{"compound": "delta-AuSn", "space_group": "P63/mmc", "system": "Ti substituting for Sn, 6.25% Ti", "method": "GAM", "density of states within about 0.4 eV of the Fermi level [states/eV per atom]": 0.545, "net spin moment of the cell [μB]": 0.001, "largest spin moment on one atom [μB]": 0.000}
{"compound": "Sc6Ag5Cu", "space_group": "Immm, #71", "system": "point defect O_i^{0}, 24-site supercell", "method": "N12", "density of states within about 0.4 eV of the Fermi level [states/eV per atom]": 0.903}
{"compound": "MgAu6", "space_group": "P4/mmm, #123", "system": "point defect Li_Au (8-fold site), 1 out of 24", "method": "HSE06", "density of states within about 0.4 eV of the Fermi level [states/eV per atom]": 0.239}
{"compound": "Mo2CrIr5", "space_group": "Amm2", "system": "neutral Mo-on-Ir antisite (site 2 of 3), 32-atom cell", "method": "r2SCAN+rVV10", "density of states within about 0.4 eV of the Fermi level [states/eV per atom]": 0.691}
{"compound": "ordered W0.8Mo0.2Si2", "space_group": "C2/m, #12", "method": "PBEsol", "density of states within about 0.4 eV of the Fermi level [states/eV per atom]": 0.124}
{"compound": "TiTaW4", "space_group": "Cmmm", "system": "Sc substituting for Ti, 1 in 6", "method": "HSE06", "density of states within about 0.4 eV of the Fermi level [states/eV per atom]": 0.609}
{"compound": "ordered Mg0.5Zn0.5La2", "space_group": "P4/mmm, #123", "system": "point defect V_Mg^{0}, 24-site supercell", "method": "r2SCAN", "density of states within about 0.4 eV of the Fermi level [states/eV per atom]": 1.261}
{"compound": "ordered NbPd2In0.5Ga0.5", "space_group": "Pmmm, #47", "system": "point defect Li_Pd, 1 out of 16", "method": "r2SCAN+SOC", "density of states within about 0.4 eV of the Fermi level [states/eV per atom]": 0.609}
{"compound": "AlB2-type YB2", "system": "point defect Se_B, 1 out of 36", "method": "PBEsol", "density of states within about 0.4 eV of the Fermi level [states/eV per atom]": 0.322}
{"compound": "GaB4P5", "space_group": "R3m", "system": "neutral H interstitial, 30-atom cell", "method": "LDA", "density of states within about 0.4 eV of the Fermi level [states/eV per atom]": 0.095}
{"compound": "Ag7Au", "space_group": "P-1, #2", "method": "r2SCAN", "density of states within about 0.4 eV of the Fermi level [states/eV per atom]": 0.247}
{"compound": "YRu2Ga2C", "space_group": "P4/mmm, #123", "method": "r2SCAN+rVV10", "density of states within about 0.4 eV of the Fermi level [states/eV per atom]": 0.416}
{"compound": "Ge2Si5C", "space_group": "P3m1, #156", "method": "SCAN", "density of states within about 0.4 eV of the Fermi level [states/eV per atom]": 0.063}
{"compound": "Ti3Ta2C4", "space_group": "C2/m", "system": "Nb substituting for Ta, 1 in 6", "method": "HSEsol", "density of states within about 0.4 eV of the Fermi level [states/eV per atom]": 0.261}
{"compound": "Ti5SiCN3", "space_group": "Imm2", "method": "PBEsol", "density of states within about 0.4 eV of the Fermi level [states/eV per atom]": 0.424, "shear modulus (Hill average) [GPa]": 115.9, "Young's modulus (Hill average) [GPa]": 296.1, "highest zone-centre vibration of the computed cell [cm⁻¹]": 652.7, "Poisson's ratio (Hill average)": 0.277, "longitudinal speed of sound in a polycrystal [km/s]": 8.667}
{"compound": "Ni3Sn7", "space_group": "Im-3m, #229", "system": "point defect Sn_Ni^{0}, 40-site supercell", "method": "PBEsol", "remark": "doubtful", "density of states within about 0.4 eV of the Fermi level [states/eV per atom]": 0.482}
{"compound": "ZrCo4P2", "space_group": "P4_2/mnm, #136", "method": "r2SCAN", "density of states within about 0.4 eV of the Fermi level [states/eV per atom]": 0.786, "spin polarisation near the Fermi level [%]": -40.75, "largest spin moment on one atom [μB]": 1.319}
{"compound": "Y2MnNi3Ga4", "space_group": "P-4m2, #115", "system": "point defect V_Ni^{0} (5-fold site), 30-site supercell", "method": "r2SCAN", "density of states within about 0.4 eV of the Fermi level [states/eV per atom]": 0.617, "spin polarisation near the Fermi level [%]": -1.72, "net spin moment of the cell [μB]": 10.45, "largest spin moment on one atom [μB]": 3.761}
{"compound": "Ti2MoAl5", "space_group": "P4/mmm", "system": "Zr substituting for Ti (site 2 of 2), 1 in 8", "method": "r2SCAN+SOC", "density of states within about 0.4 eV of the Fermi level [states/eV per atom]": 0.615}
{"compound": "MgLaRu", "space_group": "P31m, #157", "system": "point defect Au_Ru (next to 3 La and 6 Mg), 1 out of 9", "method": "r2SCAN+rVV10", "density of states within about 0.4 eV of the Fermi level [states/eV per atom]": 0.510}
{"compound": "AuSnBi2", "space_group": "P4/nmm, #129", "system": "point defect Mn_Bi (5-fold site), 1 out of 16", "method": "PBEsol", "density of states within about 0.4 eV of the Fermi level [states/eV per atom]": 0.567, "spin polarisation near the Fermi level [%]": -4.21, "net spin moment of the cell [μB]": 3.514, "largest spin moment on one atom [μB]": 3.778}
{"compound": "Ba7Al13", "space_group": "P-3m1, #164", "system": "point defect La_Ba (site 2 of 4), 1 out of 14", "method": "r2SCAN", "density of states within about 0.4 eV of the Fermi level [states/eV per atom]": 0.442}
{"compound": "ordered Ba0.5Sr2.5Mg2", "space_group": "P4/mmm, #123", "method": "TM", "density of states within about 0.4 eV of the Fermi level [states/eV per atom]": 1.091}
{"compound": "TiCu3Al2", "space_group": "P63/mmc", "method": "HSEsol", "density of states within about 0.4 eV of the Fermi level [states/eV per atom]": 0.368}
{"compound": "Ca4Mg", "space_group": "I4/m, #87", "method": "SG4", "density of states within about 0.4 eV of the Fermi level [states/eV per atom]": 1.152}
{"compound": "Ba3ScFe2O9", "space_group": "P-3m1, #164", "system": "point defect V_Ba^{0} (site 2 of 2), 30-site supercell", "method": "PBEsol", "density of states within about 0.4 eV of the Fermi level [states/eV per atom]": 0.278, "spin polarisation near the Fermi level [%]": -31.87, "net spin moment of the cell [μB]": 12, "largest spin moment on one atom [μB]": 2.161}
{"compound": "BaIr2Ga9", "space_group": "P6/mmm, #191", "system": "point defect Pt_Ir, 1 out of 4", "method": "SG4", "density of states within about 0.4 eV of the Fermi level [states/eV per atom]": 0.226}
{"compound": "Fe2Co2Pd3Ni", "space_group": "P2/m", "system": "Pb substituting for Pd (next to 4 Co, 4 Fe and 4 Pd), 1 in 12", "method": "r2SCAN", "density of states within about 0.4 eV of the Fermi level [states/eV per atom]": 0.659, "spin polarisation near the Fermi level [%]": -60.87, "net spin moment of the cell [μB]": 47.34, "largest spin moment on one atom [μB]": 3.250}
{"compound": "TaNi6Zn", "space_group": "P4/mmm", "system": "Nb substituting for Ta, 1 in 4", "method": "r2SCAN", "density of states within about 0.4 eV of the Fermi level [states/eV per atom]": 0.745}
{"compound": "CaAuZn3", "space_group": "C2/c, #15", "system": "point defect Cd_Au, 1 out of 6", "method": "r2SCAN", "density of states within about 0.4 eV of the Fermi level [states/eV per atom]": 0.426}
{"compound": "NiAs-type TiS", "system": "point defect Se_S, with 4.17% selenium", "method": "MS-PBEl", "density of states within about 0.4 eV of the Fermi level [states/eV per atom]": 0.581}
{"compound": "La3Rh9B2Ge", "space_group": "P-3m1, #164", "system": "point defect V_La^{0} (site 2 of 2), 30-site supercell", "method": "HSE06", "density of states within about 0.4 eV of the Fermi level [states/eV per atom]": 0.530}